KYBe₂F₈ in I4̄m2, No. 119
functional: HSE06
volume per atom: 13 Å³/atom

V2P2O7 in C2/m
functional: r²SCAN+rVV10
D_calc: 3.78 g/cm³
energy above the convex hull of competing phases: 77 meV per atom
cohesive energy of the solid: 5.80 eV/atom

NiSiP₄ in P2₁/c, No. 14
functional: r2SCAN
D_calc: 4.01 g/cm³
energy above the convex hull of competing phases: 9 meV per atom
cohesive energy of the solid: 4.10 eV/atom
density of states at the Fermi level: 0.12 per eV per atom

HoCuF4 in Cmmm
functional: r²SCAN+rVV10
shear elastic modulus: 52 GPa
E: 134 GPa

MgGa₂Se₄ (magnesium gallium selenide) in Pc, No. 7
functional: r²SCAN+D3
total magnetic moment per atom: 0.0 μ_B/atom

CoHBO₃ in Cc, No. 9
functional: r2SCAN
total magnetic moment per atom: 0.0 μ_B/atom

CoSbAs in P21/c
functional: r2SCAN
total magnetic moment per atom: 0.0 μ_B/atom

CsInI₃ in Pm3̄m, No. 221
functional: r²SCAN+rVV10
D_calc: 4.74 g/cm³
cohesive energy of the solid: 2.64 eV/atom
density of states at the Fermi level: 0.224 per eV per atom

CsC₈P in C2/m, No. 12
functional: r2SCAN
ΔEf: 0.0 eV/atom

VCoAl₅ in P4/mmm, No. 123
functional: r2SCAN
shear elastic modulus: 80 GPa
E: 196 GPa

PbMoSe3 in Pma2
functional: r²SCAN+rVV10
D_calc: 7.43 g/cm³
energy above the convex hull of competing phases: 44 meV per atom
cohesive energy of the solid: 4.12 eV/atom

ZrNiAl₂ in Cmcm, No. 63
functional: r2SCAN
ΔEf: -0.7 eV/atom

FeHPO4·H2O in P21
functional: r²SCANh
r²SCANh bandgap Eg: 3.10 eV
r²SCANh direct–fundamental gap difference: 0.00 eV

Zr₆Ti₇B₁₆ in Immm, No. 71
functional: r2SCAN
ΔEf: -0.8 eV/atom

P4O6S2 in C2/c
functional: r²SCAN+D4
ΔEf: -1.5 eV/atom

K3Ru4P4 in I4/mmm
functional: r2SCAN
volume per atom: 24 Å³/atom